Calculated properties

With r2SCAN with semicore states, we obtain for the 36 In atoms in a-InGaZnO (In:Ga:Zn = 3:2:1) (pristine, quenched model 7) (remark: such values missed their lab check, which had only other elements; a learned potential made the glass) a site-averaged absolute value of C_Q for ¹¹⁵In (all In sites) of 214 MHz, a mean absolute value of C_Q (e²qQ/h) for ¹¹⁵In in the 13 InO5 polyhedra of 280 MHz and a mean absolute value of C_Q (e²qQ/h) for ¹¹⁵In in the 22 InO6 polyhedra of 177 MHz.
Calculations on the 24 In atoms in a-InZnO (In:Zn = 1:2) (pristine, quenched model 3) with r2SCAN with semicore states (remark: such values missed their lab check, which had only other elements; a learned potential made the glass) yield a site-averaged absolute value of C_Q for ¹¹⁵In (all In sites) of 197 MHz, a mean absolute value of C_Q (e²qQ/h) for ¹¹⁵In in the 9 InO5 polyhedra of 229 MHz and a mean absolute value of C_Q (e²qQ/h) for ¹¹⁵In in the 14 InO6 polyhedra of 182 MHz.